Simulation summary

the Au2SnSb (11-20) surface (R-3m, no. 166) (14.2 Å film) was studied in DFT (LDA) (remark: doubtful: it includes the strain energy of another functional's geometry), where its surface energy equals 1.0 J/m2.
Within DFT-PBEsol, the In2Ga2PSb3 (11-20) surface (R-3m, no. 166) (4.0 Å film) is found to have a surface energy of 0.4 J/m2.
Within r2SCAN+SOC, the MgAu6Zn5 (001) surface (Immm, no. 71) (13.1 Å film) (remark: doubtful: it includes the strain energy of another functional's geometry) is found to have a surface energy of 1.0 J/m2.
Within DFT-r2SCAN, the HfCu2 (11-20) surface (P6/mmm, no. 191) (6.3 Å film) is found to have a surface energy of 2.2 J/m2.